Calculated properties

compound; system; method; remark; result
a-Si3N4 with 4.3 NH2/nm² and 4.3 NH/nm²; "reaction N-H* + MoO2Cl2 → N-MoO2Cl* + HCl at a full inhibitor layer of phenol (bound by phenol → C6H5O* + H*; 1.7 per nm²), cell footprint 1.16 nm², gas pressure set to 10 Pa"; transition-state theory on HSE06-D3(BJ)//r2SCAN+rVV10; "not checked against measurements; its edge-sharing tetrahedra may be unusually reactive; one patch of a glass that a learned potential made; the slab has a lower form; with estimated vibrations"; "Arrhenius Ea of the reaction from the adsorbed state at 400 °C 1.25 eV; log10 of the forward rate constant from the adsorbed state (s⁻¹) at 400 °C 3.9; log10(k_rev/s⁻¹) at 400 °C 10.3; Ea,des of the gaseous product at 400 °C (Arrhenius) 0.46 eV; common logarithm of k_des in s⁻¹ for the volatile product at 400 °C 11.8; log10 of the probability of reaction per gas-surface collision at 400 °C -2.0"
amorphous SiO2 with 4.1×10¹⁴ OH/cm²; "reaction [C2H3O2]* + WCl5 → Cl* + [C2H3O2]WCl4 at a full inhibitor layer of acetic acid (bound by AcOH + OH* → C2H3O2* + H2O; 3.4 per nm²), cell footprint 1.45 nm², gas pressure set to 10 Pa"; transition-state theory on optB88-vdW//r2SCAN+rVV10; "not checked against measurements; an unconfirmed saddle; one patch of a glass that a learned potential made; the slab has a lower form; with estimated vibrations"; "Arrhenius Ea of the reaction from the adsorbed state at 400 °C 1.71 eV; log10 of the forward rate constant from the adsorbed state (s⁻¹) at 400 °C 0.4; log10(k_rev/s⁻¹) at 400 °C 1.5; log10 of the probability of reaction per gas-surface collision at 400 °C -7.4"
bare W(110); "reaction Hf(MeCp)2Me(OMe) → C14H19HfO* + H* (by C-H scission; Hf(MeCp)2Me(OMe) = methoxo(methyl)bis(methylcyclopentadienyl)hafnium) at a full inhibitor layer of 3-hexyne (bound by hexyne → C6H9* + ½ H2; 3.4 per nm²), 1.48 nm² cell, gas at 10 Pa"; transition-state theory on optB88-vdW//r2SCAN+rVV10; "not checked against measurements; with estimated vibrations"; "Arrhenius Ea of the reaction from the adsorbed state at 250 °C 1.79 eV; log10 of the forward rate constant from the adsorbed state (s⁻¹) at 250 °C -6.5; log10 of the probability of reaction per gas-surface collision at 250 °C -17.5"
clean (110) surface of molybdenum; "reaction Mo(cht)(CO)3 → Mo(cht)(CO)2* + CO* (Mo(cht)(CO)3 = tricarbonyl(cycloheptatriene)molybdenum) at a full inhibitor layer of pyridine (bound by pyridine → C5H4N* + ½ H2; 4.6 per nm²), cell footprint 1.54 nm², gas pressure set to 10 Pa"; transition-state theory on r2SCAN+rVV10; "not checked against measurements; a spectator ligand has slipped on or left its metal; from a constrained structure, not a true saddle; the inhibitors move aside, over an unknown barrier; the top may be a constrained point on the way into the layer; with estimated vibrations"; "Arrhenius Ea of the reaction from the adsorbed state at 250 °C 2.91 eV; log10 of the frequency factor for reaction of the adsorbed molecule in s⁻¹ at 250 °C 10.7; log10 of the forward rate constant from the adsorbed state (s⁻¹) at 250 °C -17.4; log10(k_rev/s⁻¹) at 250 °C -19.9; log10 of the probability of reaction per gas-surface collision at 250 °C -30.3"
bare Ru(0001); "reaction HfI4 → HfI4* (between the inhibitors) at a full inhibitor layer of bis(dimethylamino)dimethylsilane (bound by SiMe2(NMe2)2 → SiC6H17N2* + ½ H2; 1.9 per nm²), 1.57 nm² cell, gas at 10 Pa"; transition-state theory on r2SCAN+rVV10; "not checked against measurements; from a constrained structure, not a true saddle; the inhibitors move aside, over an unknown barrier; the top may be a constrained point on the way into the layer; with estimated vibrations"; "Arrhenius Ea of the reaction from the adsorbed state at 250 °C 0.40 eV; log10 of the frequency factor for reaction of the adsorbed molecule in s⁻¹ at 250 °C 12.7; log10 of the forward rate constant from the adsorbed state (s⁻¹) at 250 °C 8.9; log10(k_rev/s⁻¹) at 250 °C -12.9; log10 of the probability of reaction per gas-surface collision at 250 °C -5.2"
clean (111) surface of copper; "reaction [C4H10O3P]* + MoO2Cl2 → Cl* + [C4H10O3P]MoO2Cl* at a full inhibitor layer of butylphosphonic acid (bound by BuPO3H2 → PC4H10O3* + ½ H2; 5.4 per nm²), cell footprint 1.48 nm², gas pressure set to 10 Pa"; transition-state theory on optB88-vdW//r2SCAN+rVV10; "not checked against measurements; a higher saddle may lie on the way; from a constrained structure, not a true saddle; the top may be a constrained point on the way into the layer; with estimated vibrations"; "Arrhenius Ea of the reaction from the adsorbed state at 400 °C 1.66 eV; log10 of the forward rate constant from the adsorbed state (s⁻¹) at 400 °C 0.5; log10 of forward reaction events per site per second at 400 °C, disregarding the reverse reaction -9.7"
amorphous HfO2 with 6.7×10¹⁴ OH/cm²; "reaction O-H* + HfCp(NMe2)3 → O-Hf(C5H5)(NMe2)2* + HNMe2 (HfCp(NMe2)3 = (cyclopentadienyl)tris(dimethylamido)hafnium) at a full inhibitor layer of 3-hexyne (bound by hexyne + H* → C6H11*; 2.5 per nm²), cell footprint 1.19 nm², gas pressure set to 10 Pa"; transition-state theory on HSE06-D3(BJ)//r2SCAN+rVV10; "not checked against measurements; a surface atom is drawn up, over an unknown barrier; an unconfirmed saddle; one patch of a glass that a learned potential made; with estimated vibrations"; "Arrhenius Ea of the reaction from the adsorbed state at 250 °C 2.28 eV; log10 of the forward rate constant from the adsorbed state (s⁻¹) at 250 °C -13.9; log10(k_rev/s⁻¹) at 250 °C 7.1; log10 of the probability of reaction per gas-surface collision at 250 °C -26.4"
amorphous Al2O3 with 7.2×10¹⁴ OH/cm²; "reaction C2H3O2* + H2 → AcOH + H* at a full inhibitor layer of acetic acid (bound by AcOH + OH* → C2H3O2* + H2O; 5.4 per nm²), cell footprint 1.11 nm², gas pressure set to 10 Pa"; transition-state theory on HSE06-D3(BJ)//r2SCAN+rVV10; "r2SCAN+rVV10 missed its lab check on layers' densities and losses; one patch of a glass that a learned potential made; the reference surface relaxed to a lower form; the slab has a lower form"; "Arrhenius Ea of the reaction from the adsorbed state at 250 °C 1.35 eV; log10 of the forward rate constant from the adsorbed state (s⁻¹) at 250 °C -2.7; log10(k_rev/s⁻¹) at 250 °C 12.9; log10 of the probability of reaction per gas-surface collision at 250 °C -15.8"
clean TiN(100); "reaction Mo(NMe2)4 → C8H23MoN4* + H* (by C-H scission, on the surface's metal atoms; Mo(NMe2)4 = tetrakis(dimethylamido)molybdenum) at a full inhibitor layer of bis(dimethylamino)dimethylsilane (bound by SiMe2(NMe2)2 → SiC4H12N* + C2H6N*; 1.1 per nm²), less one molecule per cell,, cell footprint 1.78 nm², gas pressure set to 10 Pa"; transition-state theory on r2SCAN+rVV10; "not checked against measurements; with estimated vibrations"; "Arrhenius Ea of the reaction from the adsorbed state at 250 °C 2.38 eV; log10 of the frequency factor for reaction of the adsorbed molecule in s⁻¹ at 250 °C 13.1; log10 of the forward rate constant from the adsorbed state (s⁻¹) at 250 °C -9.9; log10(k_rev/s⁻¹) at 250 °C -5.8; log10 of the probability of reaction per gas-surface collision at 250 °C -2.8"
amorphous Ta2O5 with 4.7×10¹⁴ OH/cm²; reaction O-H* + MoO2Cl2 → O-MoO2Cl* + HCl, cell footprint 1.27 nm², gas pressure set to 10 Pa; transition-state theory on HSE06-D3(BJ)//r2SCAN+rVV10; "r2SCAN+rVV10 missed its lab check on sticking probabilities; a higher saddle may lie on the way; a lower path may exist; a proton moves first, over the path's highest saddle; includes a surface proton's move; one patch of a glass that a learned potential made; other bonds change too; the slab has a lower form; with estimated vibrations"; "Arrhenius Ea of the reaction from the adsorbed state at 250 °C 0.47 eV; log10 of the forward rate constant from the adsorbed state (s⁻¹) at 250 °C 8.3"
amorphous TiO2 with 4.1 OH per nm²; "reaction O-H* + TiCl4 → O-TiCl3* + HCl at a full inhibitor layer of butanethiol (bound by BuSH + OH* → C4H9S* + H2O; 2.7 per nm²), less one molecule per cell,, 1.46 nm² cell, gas at 10 Pa"; transition-state theory on HSE06-D3(BJ)//r2SCAN+rVV10; "not checked against measurements; a higher saddle may lie on the way; an unconfirmed saddle; one patch of a glass that a learned potential made; with estimated vibrations"; "Arrhenius Ea of the reaction from the adsorbed state at 250 °C 0.92 eV; log10 of the forward rate constant from the adsorbed state (s⁻¹) at 250 °C 4.2; log10(k_rev/s⁻¹) at 250 °C 13.0; log10 of the probability of reaction per gas-surface collision at 250 °C 0.0"
Cu2O(100) with 5.6 bridging OH per nm² (a model of copper's native oxide); "reaction Ru(tmm)(CO)3 → Ru(tmm)(CO)2* + CO (Ru(tmm)(CO)3 = tricarbonyl(trimethylenemethane)ruthenium) at a full inhibitor layer of aniline (bound by aniline + OH* → C6H6N* + H2O; 4.2 per nm²), less one molecule per cell,, 1.43 nm² cell, gas at 10 Pa"; transition-state theory on r2SCAN+rVV10; "not checked against measurements; from a constrained structure, not a true saddle; with estimated vibrations"; "Arrhenius Ea of the reaction from the adsorbed state at 250 °C 1.67 eV; log10 of the frequency factor for reaction of the adsorbed molecule in s⁻¹ at 250 °C 12.4; log10 of the forward rate constant from the adsorbed state (s⁻¹) at 250 °C -3.8; log10(k_rev/s⁻¹) at 250 °C 12.0; log10 of the probability of reaction per gas-surface collision at 250 °C -16.2"